DFT results

| crystal | functional | remark | result |
|---|---|---|---|
| Al lattice-matched in-plane to an Hf(0001) substrate | r²SCAN+rVV10 | this method missed its lab check on wetting; the slab's magnetism may be an artefact | per-atom energy of deposited monolayer 1 relative to the unstrained bulk metal (negative if the film wets the substrate) -0.58 eV; energy per atom to add ML 2, referenced to strain-free bulk metal 0.14 eV; energy per atom to add ML 3, referenced to strain-free bulk metal 0.08 eV; surface energy change Δγ at 1 ML, with the film metal referenced to its bulk -1.05 J m⁻²; −E_ads per atom for the first monolayer, relative to free atoms (positive = bound) 4.32 eV; subsurface burial energy of the first monolayer, per atom (negative if burial is favored) 0.33 eV |
| pseudomorphic Rh on Ta(100) | r²SCAN+rVV10 | this method missed its lab check on wetting | per-atom energy of deposited monolayer 1 relative to the unstrained bulk metal (negative if the film wets the substrate) -1.54 eV; energy per atom to add ML 2, referenced to strain-free bulk metal 0.70 eV; energy per atom to add ML 3, referenced to strain-free bulk metal 0.16 eV; surface energy change Δγ at 1 ML, with the film metal referenced to its bulk -2.28 J m⁻²; −E_ads per atom for the first monolayer, relative to free atoms (positive = bound) 7.33 eV; subsurface burial energy of the first monolayer, per atom (negative if burial is favored) 1.10 eV |
| Ir lattice-matched in-plane to an W(110) substrate | rev-vdW-DF2 | the same calculation in r2SCAN+rVV10 missed its lab check on wetting | per-atom energy of deposited monolayer 1 relative to the unstrained bulk metal (negative if the film wets the substrate) -0.57 eV; energy per atom to add ML 2, referenced to strain-free bulk metal 0.55 eV; energy per atom to add ML 3, referenced to strain-free bulk metal 0.27 eV; surface energy change Δγ at 1 ML, with the film metal referenced to its bulk -1.29 J m⁻²; −E_ads per atom for the first monolayer, relative to free atoms (positive = bound) 8.28 eV; subsurface burial energy of the first monolayer, per atom (negative if burial is favored) 0.64 eV |
| pseudomorphic Pd on Ag(100) | PBEsol | the same calculation in r2SCAN+rVV10 missed its lab check on wetting | per-atom energy of deposited monolayer 1 relative to the unstrained bulk metal (negative if the film wets the substrate) 0.34 eV; energy per atom to add ML 2, referenced to strain-free bulk metal 0.07 eV; energy per atom to add ML 3, referenced to strain-free bulk metal 0.02 eV; surface energy change Δγ at 1 ML, with the film metal referenced to its bulk 0.66 J m⁻²; −E_ads per atom for the first monolayer, relative to free atoms (positive = bound) 4.10 eV; subsurface burial energy of the first monolayer, per atom (negative if burial is favored) -0.46 eV |
| pseudomorphic vanadium on a bare TiC (100) surface | RPBE | the same calculation in r2SCAN+rVV10 missed its lab check on wetting | per-atom energy of deposited monolayer 1 relative to the unstrained bulk metal (negative if the film wets the substrate) 0.92 eV; energy per atom to add ML 2, referenced to strain-free bulk metal -0.26 eV; energy per atom to add ML 3, referenced to strain-free bulk metal -0.23 eV; surface energy change Δγ at 1 ML, with the film metal referenced to its bulk 1.57 J m⁻²; −E_ads per atom for the first monolayer, relative to free atoms (positive = bound) 3.92 eV |
| Co lattice-matched in-plane to an Al(110) substrate | rev-vdW-DF2 | the same calculation in r2SCAN+rVV10 missed its lab check on wetting; includes a change of the substrate itself; a form with a torn or sheared substrate is lower | per-atom energy of deposited monolayer 1 relative to the unstrained bulk metal (negative if the film wets the substrate) 0.00 eV; energy per atom to add ML 2, referenced to strain-free bulk metal 1.00 eV; surface energy change Δγ at 1 ML, with the film metal referenced to its bulk 0.00 J m⁻²; −E_ads per atom for the first monolayer, relative to free atoms (positive = bound) 5.17 eV; subsurface burial energy of the first monolayer, per atom (negative if burial is favored) -0.80 eV |
| Ag lattice-matched in-plane to an Al(111) substrate | rev-vdW-DF2 | the same calculation in r2SCAN+rVV10 missed its lab check on wetting | per-atom energy of deposited monolayer 1 relative to the unstrained bulk metal (negative if the film wets the substrate) -0.04 eV; energy per atom to add ML 2, referenced to strain-free bulk metal -0.01 eV; energy per atom to add ML 3, referenced to strain-free bulk metal 0.02 eV; surface energy change Δγ at 1 ML, with the film metal referenced to its bulk -0.10 J m⁻²; −E_ads per atom for the first monolayer, relative to free atoms (positive = bound) 2.81 eV; subsurface burial energy of the first monolayer, per atom (negative if burial is favored) -0.03 eV |
| W lattice-matched in-plane to an Zn(0001) substrate | PBEsol | the same calculation in r2SCAN+rVV10 missed its lab check on wetting | per-atom energy of deposited monolayer 1 relative to the unstrained bulk metal (negative if the film wets the substrate) 1.73 eV; energy per atom to add ML 2, referenced to strain-free bulk metal 0.71 eV; energy per atom to add ML 3, referenced to strain-free bulk metal 0.78 eV; surface energy change Δγ at 1 ML, with the film metal referenced to its bulk 4.73 J m⁻²; −E_ads per atom for the first monolayer, relative to free atoms (positive = bound) 7.42 eV; subsurface burial energy of the first monolayer, per atom (negative if burial is favored) -0.54 eV |
| pseudomorphic Pb on Mg(0001) | rev-vdW-DF2 | the same calculation in r2SCAN+rVV10 missed its lab check on wetting | per-atom energy of deposited monolayer 1 relative to the unstrained bulk metal (negative if the film wets the substrate) 0.02 eV; energy per atom to add ML 2, referenced to strain-free bulk metal 0.29 eV; surface energy change Δγ at 1 ML, with the film metal referenced to its bulk 0.04 J m⁻²; subsurface burial energy of the first monolayer, per atom (negative if burial is favored) 0.11 eV |
| Pd lattice-matched in-plane to an Cu(110) substrate | rev-vdW-DF2 | the same calculation in r2SCAN+rVV10 missed its lab check on wetting | per-atom energy of deposited monolayer 1 relative to the unstrained bulk metal (negative if the film wets the substrate) -0.08 eV; energy per atom to add ML 2, referenced to strain-free bulk metal 0.17 eV; energy per atom to add ML 3, referenced to strain-free bulk metal 0.14 eV; surface energy change Δγ at 1 ML, with the film metal referenced to its bulk -0.14 J m⁻²; −E_ads per atom for the first monolayer, relative to free atoms (positive = bound) 4.10 eV; subsurface burial energy of the first monolayer, per atom (negative if burial is favored) -0.13 eV |
| Ta lattice-matched in-plane to an Au(111) substrate | RPBE | the same calculation in r2SCAN+rVV10 missed its lab check on wetting | per-atom energy of deposited monolayer 1 relative to the unstrained bulk metal (negative if the film wets the substrate) 1.00 eV; energy per atom to add ML 2, referenced to strain-free bulk metal -0.19 eV; energy per atom to add ML 3, referenced to strain-free bulk metal 0.10 eV; surface energy change Δγ at 1 ML, with the film metal referenced to its bulk 2.10 J m⁻²; −E_ads per atom for the first monolayer, relative to free atoms (positive = bound) 6.47 eV; subsurface burial energy of the first monolayer, per atom (negative if burial is favored) -0.99 eV |
| pseudomorphic Cu on Fe(100) | rev-vdW-DF2 | the same calculation in r2SCAN+rVV10 missed its lab check on wetting | per-atom energy of deposited monolayer 1 relative to the unstrained bulk metal (negative if the film wets the substrate) -0.20 eV; energy per atom to add ML 2, referenced to strain-free bulk metal 0.04 eV; energy per atom to add ML 3, referenced to strain-free bulk metal 0.02 eV; surface energy change Δγ at 1 ML, with the film metal referenced to its bulk -0.41 J m⁻²; −E_ads per atom for the first monolayer, relative to free atoms (positive = bound) 3.80 eV |